chalcopyrite zinc tin arsenide (I-42d) (under uniaxial strain of -2.4% in the [001] direction, other dimensions fixed) was studied in PET-OMat-S+D3(BJ) (machine-learned potential), where its energy difference ΔE with respect to the unstrained lattice equals 3.816 meV atom⁻¹ and its uniaxial stress (tension positive) equals -2.061 GPa.